Computed values

Crystal; Case; Functional; Remark; Result
Si₀.₅Ge₀.₅(100) with every dimer's Si capped by OH and its Ge by H, the OH groups on alternate sides of the row; "band of the Si-O stretch of OH bonded to Si (mixed with the bend of OH bonded to Si; motion of the slab's own bonds; the lower in wavenumber of 2 such; 3 modes per cell) at the reacting site before the step O-H* + HfCl4 → O-HfCl3* + HCl, 1.2 nm² cell"; r2SCAN+rVV10; "not checked against measurements; one random arrangement of the alloy"; infrared intensity (per cell, field normal to the surface) 240 km/mol
intermediate in the gas-phase ligand-exchange reaction ReCl₅ + BH₃ → ReHCl₄ + BH₂Cl; triplet, with both the old and the new bonds; PW6B95-D3(BJ)//ωB97X-D3(BJ); "not checked against measurements; strong spin-orbit coupling is left out"; enthalpy at 298 K relative to the separated reactants -86.7 kJ/mol
hydroxylated monoclinic ZrO2(-111), with 4.5 bridging OH per nm²; "surface Zr atom (bonded to 6 O, and to F of the adsorbate; 1.5 Å below the adsorbate-free surface's top heavy atom; one of 2 alike) beside intact adsorbed WF6, coverage 0.75 per nm²"; PBEsol ΔSCF on r2SCAN+rVV10 geometries; "its lab check passed, but had no case like this; its calibration, in a metal, may not carry over; a bond of the surface opens; less sure for a transition metal in a compound"; core-level Zr 3d5/2 binding energy (from the vacuum level of the adsorbate-free surface, calibrated to one measured line) 185.99 eV
clean (001) face of TiSi₂ in the C54 structure; "surface Ti atom (bonded to 8 Si, and to N of the adsorbate; 0.1 Å above the adsorbate-free surface's top heavy atom; one of 2 alike) beside reacted TiCp(NMe2)3 (split into C6H18N3Ti (on Si and Ti) and C5H5 (on Ti)), coverage 0.64 per nm²"; RPBE ΔSCF on r2SCAN+rVV10 geometries; "its lab check passed, but had no case like this; the thin slab distorts; the surface is metastable, as it has a lower form; its calibration, in a metal, may not carry over; other products may be lower"; core-level Ti 2p3/2 binding energy (from the Fermi level, calibrated to one measured line) 454.07 eV